Cs2NiWS4 [No. 70]
functional: r²SCAN+rVV10
sulfur 3p band centre (filled states only, valence band top at zero): -3.67 eV

Fr2AgInF6 [No. 225]
functional: r2SCAN meta-GGA
cell volume per atom: 19.1 Å³ per atom

KCdSeF [No. 186]
functional: r²SCAN+rVV10 shifted to the HSE06 gap
n⊥c (λ = 589 nm): 2.25
refractive index along the c axis at 589 nm: 1.83

La3CS2 [C2/c]
functional: r2SCAN meta-GGA
perceptual lightness L*: 56
CIELAB a*: -2
CIELAB b* (+ yellow, − blue): 4
chroma C*: 5

Ti5CuSb2 [No. 140]
functional: r2SCAN meta-GGA
E_form: -0.45 eV atom⁻¹

FeTiO4 [No. 119]
functional: r²SCAN+U
Fe 3d electron count per atom (filled states): 5.6
mean energy of the filled iron 3d states measured from the Fermi level: -6.20 eV
Ti 3d electron count per atom (filled states): 1.9
mean energy of the filled titanium 3d states measured from the Fermi level: -3.88 eV
O 2p electron count per atom (filled states): 4.9
mean energy of the filled oxygen 2p states measured from the Fermi level: -3.12 eV

CsCl-type HfRu
functional: r2SCAN meta-GGA
remark: metallic, and in good metals electrons carry most of the heat
carrier thermal conductivity at 300 K according to the Wiedemann–Franz law: 130 W/(m K)
bulk/shear modulus ratio: 1.92
speed of sound (longitudinal): 5.07 km s⁻¹
vt: 2.81 km s⁻¹
mean sound speed: 3.13 km s⁻¹
ΘD: 364 K
κ_min: 0.91 W/(m K)

CaMnTe2 [No. 164]
functional: r²SCAN+rVV10
electron eff. mass (ab plane): 0.40 m_e
effective mass of electrons along the crystallographic c axis: 1.2 m_e